DFT results

* Ga14AlWO24 (space group P1, triclinic): r²SCAN (remark: the magnetic order is undecided) maximum local magnetic moment 1.36 μB, saturation magnetization 0.00 T, magnetic energy difference ΔE = E_other − E_FM (lowest-energy other order) -1 meV per magnetic atom
* Co2V2O7 (space group P2_1/c, monoclinic): r²SCAN+U maximum local magnetic moment 2.59 μB, saturation magnetization 0.00 T, magnetic energy difference ΔE = E_other − E_FM (lowest-energy other order) -3 meV per magnetic atom
* In8Cr(PF6)7F6 (space group P1, triclinic): r²SCAN (remark: the magnetic order is undecided) maximum local magnetic moment 2.30 μB, saturation magnetization 0.01 T, magnetic energy difference ΔE = E_other − E_FM (lowest-energy other order) 0.0 meV per magnetic atom
* CeNiRu2B2 (space group Cmmm): r²SCAN (remark: the magnetic order is undecided) maximum local magnetic moment 0.42 μB, saturation magnetization 0.06 T, abs((N_↑ − N_↓)/(N_↑ + N_↓)) at E_F 34 %, magnetic energy difference ΔE = E_other − E_FM (lowest-energy other order) 0.0 meV per magnetic atom
* FeRh5Al6 (space group Immm, orthorhombic): r²SCAN maximum local magnetic moment 0.51 μB, saturation magnetization 0.00 T, abs((N_↑ − N_↓)/(N_↑ + N_↓)) at E_F 0.00 %, magnetic energy difference ΔE = E_other − E_FM (lowest-energy other order) -8 meV per magnetic atom
* ScMo2O6 (space group P4_2/mnm, tetragonal): HSE (remark: the magnetic order is undecided) maximum local magnetic moment 0.84 μB, saturation magnetization 0.34 T, magnetic energy difference ΔE = E_other − E_FM (lowest-energy other order) 3 meV per magnetic atom
* Ba16MoGe16Si15 (space group R3, rhombohedral): r²SCAN maximum local magnetic moment 1.33 μB, saturation magnetization 0.00 T, magnetic energy difference ΔE = E_other − E_FM (lowest-energy other order) -5 meV per magnetic atom
* TaNi3Pt4 (space group I4/mmm, tetragonal): r²SCAN (remark: the magnetic order is undecided) maximum local magnetic moment 0.83 μB, saturation magnetization 0.00 T, abs((N_↑ − N_↓)/(N_↑ + N_↓)) at E_F 0.00 %, magnetic energy difference ΔE = E_other − E_FM (lowest-energy other order) -3 meV per magnetic atom